Simulation summary

crystal; space group; theory; remark; result; measured
HfGeSi4N8; I-4; PBEsol; -; "density 5.228 g/cc; mean nearest-neighbor separation 1.772 Å; a-axis lattice constant 6.764 Å; lattice constant c 6.602 Å; average distance between Ge and its 4 nearest neighbours 1.904 Å; average distance between Hf and its 4 nearest neighbours 2.005 Å"; -
rhombohedral Sc2In2Al3GaO12; R3; PBE; -; "density 5.218 g/cc; mean nearest-neighbor separation 1.952 Å; a-axis lattice constant 5.180 Å; lattice constant c 27.21 Å; average distance between Al and its 6 nearest neighbours 1.961 Å; average distance between Ga and its 6 nearest neighbours 2.034 Å"; -
rhombohedral PbGe4C5; R3m; PBEsol; -; "density 7.098 g/cc; mean nearest-neighbor separation 1.989 Å; a-axis lattice constant 3.321 Å; lattice constant c 41.00 Å; average distance between Ge and its 4 nearest neighbours 2.006 Å"; -
trigonal Cu6Br5Cl; P31m; PBE; -; "density 4.942 g/cc; mean nearest-neighbor separation 2.421 Å; a-axis lattice constant 6.931 Å; lattice constant c 6.592 Å; average distance between Cl and its 4 nearest neighbours 2.357 Å; average distance between Br and its 4 nearest neighbours 2.479 Å"; -
rhombohedral YGaAl2O6; R3; PBEsol; -; "density 5.113 g/cc; mean nearest-neighbor separation 1.934 Å; a-axis lattice constant 5.106 Å; lattice constant c 13.32 Å; average distance between Ga and its 6 nearest neighbours 1.997 Å; average distance between Y and its 6 nearest neighbours 2.283 Å"; -
hexagonal AlB3N4; P-6m2; rVV10; -; "density 2.248 g/cc; mean nearest-neighbor separation 1.567 Å; a-axis lattice constant 2.715 Å; average distance between B and its 3 nearest neighbours 1.567 Å; average distance between Al and its 3 nearest neighbours 1.567 Å"; -
α-quartz germanium dioxide; -; PBEsol; -; "density 4.251 g/cc; mean nearest-neighbor separation 1.752 Å; a-axis lattice constant 4.987 Å; lattice constant c 5.691 Å; average distance between Ge and its 4 nearest neighbours 1.755 Å"; density 4.228 g/cm³ (α-quartz type, 298 K), a = 4.972, c = 5.648 Å (quartz type)
monoclinic ordered Sn1.5Ge1.5N4; Pm; PBEsol; -; "density 5.661 g/cc; mean nearest-neighbor separation 1.894 Å; a-axis lattice constant 8.396 Å; b 3.248 Å; lattice constant c 8.426 Å; ∠(a, c) of the conventional cell 118.9 deg"; -
monoclinic TiWAlSn3; Cc; PBEsol; -; "density 8.478 g/cc; mean nearest-neighbor separation 2.753 Å; a-axis lattice constant 9.418 Å; b 5.518 Å; lattice constant c 10.29 Å; ∠(a, c) of the conventional cell 115.8 deg"; -
cubic CsRbKScH6; F-43m; PBE; -; "density 2.561 g/cc; mean nearest-neighbor separation 2.326 Å; a-axis lattice constant 9.284 Å; average distance between Rb and its 12 nearest neighbours 3.298 Å; average distance between Cs and its 12 nearest neighbours 3.298 Å"; -
monoclinic MnCdV2O7; C2; PBE; -; "density 4.224 g/cc; mean nearest-neighbor separation 1.801 Å; a-axis lattice constant 7.013 Å; lattice constant c 4.997 Å; ∠(a, c) of the conventional cell 104.2 deg; average distance between Mn and its 6 nearest neighbours 2.141 Å"; -
orthorhombic MnNiTiO4; Imma; PBEsol; not the ground state; "density 5.046 g/cc; mean nearest-neighbor separation 1.911 Å; a-axis lattice constant 5.974 Å; b 5.977 Å; lattice constant c 8.313 Å; average distance between Ni and its 6 nearest neighbours 2.071 Å"; -
cubic Ag6AsNO8; P23; PBE; -; "density 6.316 g/cc; mean nearest-neighbor separation 1.870 Å; a-axis lattice constant 6.102 Å; average distance between As and its 4 nearest neighbours 1.742 Å; average distance between N and its 4 nearest neighbours 1.409 Å"; -
monoclinic GeCSi10; Cm; PBE; -; "density 2.704 g/cc; mean nearest-neighbor separation 2.178 Å; a-axis lattice constant 6.484 Å; b 11.26 Å; lattice constant c 6.510 Å; ∠(a, c) of the conventional cell 109.1 deg"; -
Hf3SnSi2Ge2O16; Pmm2; PBEsol; -; "density 7.346 g/cc; mean nearest-neighbor separation 1.867 Å; a-axis lattice constant 6.415 Å; b 6.533 Å; lattice constant c 5.995 Å; average distance between Sn and its 6 nearest neighbours 2.060 Å"; -
rhombohedral PdPt3Se8; R-3; PBEsol; -; "density 9.506 g/cc; mean nearest-neighbor separation 2.531 Å; a-axis lattice constant 8.709 Å; lattice constant c 10.56 Å; average distance between Pd and its 6 nearest neighbours 2.553 Å; average distance between Pt and its 6 nearest neighbours 2.531 Å"; -
orthorhombic PtRu3Ni2Si3; Amm2; PBEsol; -; "density 10.38 g/cc; mean nearest-neighbor separation 2.316 Å; a-axis lattice constant 3.750 Å; b 9.969 Å; lattice constant c 5.989 Å; average distance between Ru and its 11 nearest neighbours 2.687 Å"; -
monoclinic HfWO5; Cc; LDA; -; "density 8.886 g/cc; mean nearest-neighbor separation 1.855 Å; a-axis lattice constant 12.98 Å; b 4.806 Å; lattice constant c 5.523 Å; ∠(a, c) of the conventional cell 106.3 deg"; -
monoclinic LiAgH2F4; P2/m; PBEsol; -; "density 3.818 g/cc; mean nearest-neighbor separation 1.406 Å; average distance between Ag and its 6 nearest neighbours 2.432 Å; average distance between Li and its 6 nearest neighbours 2.052 Å"; -
ZrSnHf4O12; I222; PBEsol; -; "density 4.204 g/cc; mean nearest-neighbor separation 1.941 Å; a-axis lattice constant 6.133 Å; b 10.66 Å; lattice constant c 13.48 Å; average distance between Zr and its 4 nearest neighbours 1.947 Å"; -
Gd3Sc4InO12; P3m1; PBE; -; "density 6.301 g/cc; mean nearest-neighbor separation 2.209 Å; a-axis lattice constant 3.546 Å; lattice constant c 23.19 Å; average distance between Gd and its 7 nearest neighbours 2.382 Å; average distance between In and its 7 nearest neighbours 2.334 Å"; -
Al4B4N4AsP3; P-6m2; PBE+D3(BJ); -; "density 2.726 g/cc; mean nearest-neighbor separation 1.829 Å; a-axis lattice constant 6.359 Å; lattice constant c 6.522 Å; average distance between As and its 3 nearest neighbours 1.891 Å; average distance between P and its 3 nearest neighbours 1.818 Å"; -
W14TaMo; I-42m; PBEsol; -; "density 18.47 g/cc; mean nearest-neighbor separation 2.581 Å; a-axis lattice constant 7.134 Å; lattice constant c 10.07 Å; average distance between Mo and its 14 nearest neighbours 2.923 Å; average distance between Ta and its 14 nearest neighbours 2.938 Å"; -
monoclinic BiSb2AsSeTe5; Cm; PBE+D3(BJ); -; "density 6.849 g/cc; mean nearest-neighbor separation 2.911 Å; a-axis lattice constant 19.87 Å; b 4.198 Å; lattice constant c 7.279 Å; ∠(a, c) of the conventional cell 96.41 deg"; -
orthorhombic Ta2Cr3NbC6; Pmmm; PBEsol; -; "density 9.458 g/cc; mean nearest-neighbor separation 2.141 Å; a-axis lattice constant 3.055 Å; b 4.282 Å; lattice constant c 9.165 Å; average distance between Ta and its 6 nearest neighbours 2.153 Å"; -
orthorhombic In2Al2P3As; Pmm2; PBE; -; "density 3.885 g/cc; mean nearest-neighbor separation 2.454 Å; a-axis lattice constant 4.075 Å; b 8.181 Å; lattice constant c 5.787 Å; average distance between In and its 4 nearest neighbours 2.581 Å"; -
orthorhombic Y3In2Ga2AlN8; C222; PBEsol; -; "density 6.604 g/cc; mean nearest-neighbor separation 2.160 Å; a-axis lattice constant 6.579 Å; b 8.921 Å; lattice constant c 6.639 Å; average distance between In and its 6 nearest neighbours 2.291 Å"; -
monoclinic AlInGa4Sb6; Cm; PBE; -; "density 5.125 g/cc; mean nearest-neighbor separation 2.703 Å; a-axis lattice constant 7.698 Å; b 13.34 Å; lattice constant c 7.704 Å; ∠(a, c) of the conventional cell 109.5 deg"; -
trigonal Li4Fe4S4Te3Se; P3m1; LDA; -; "density 4.814 g/cc; mean nearest-neighbor separation 2.210 Å; a-axis lattice constant 7.046 Å; lattice constant c 6.749 Å; average distance between Se and its 4 nearest neighbours 2.393 Å; average distance between Te and its 4 nearest neighbours 2.607 Å"; -
monoclinic GeC3Si12; Pm; PBEsol; -; "density 2.875 g/cc; mean nearest-neighbor separation 2.108 Å; a-axis lattice constant 6.157 Å; b 3.530 Å; lattice constant c 12.03 Å; ∠(a, c) of the conventional cell 99.97 deg"; -
triclinic TaVTe5Se3; P1; PBE; -; "density 6.827 g/cc; mean nearest-neighbor separation 2.728 Å; a-axis lattice constant 6.238 Å; b 6.400 Å; lattice constant c 6.745 Å; average distance between Te and its 5 nearest neighbours 2.973 Å"; -
Pd2Si; P-62m; PBEsol; -; "density 9.616 g/cc; mean nearest-neighbor separation 2.456 Å; a-axis lattice constant 6.467 Å; lattice constant c 3.446 Å; average distance between Si and its 9 nearest neighbours 2.528 Å"; density 9.46 g/cm³ (hexagonal, large cell), a = 6.528, c = 3.437 Å (Fe2P type)